First-principles data

r2SCAN+rVV10 gives a short-circuited SrNbO$_{3}$/PbTiO$_{3}$/SrNbO$_{3}$ (001) capacitor with a tetragonal P4mm film and NbO$_{2}$-terminated electrodes (17 cation planes thick, ending in PbO, cubic perovskite SrNbO3 strained to fit the film, started as one domain, polarity named as it started, planes counted from the interface that the polarization points away from) (remark: not checked against measurements; the film split into two opposed domains, so its polarization and field are only means; the relaxation didn't fully converge) a density of states at the Fermi level in cation plane 13 of 0.016 per eV per cation, a density of states at the Fermi level in cation plane 14 of 0.85 per eV per cation, a density of states at the Fermi level in cation plane 15 of 0.0089 per eV per cation, a density of states at the Fermi level in cation plane 16 of 0.51 per eV per cation and a density of states at the Fermi level in cation plane 17 of 0.0069 per eV per cation.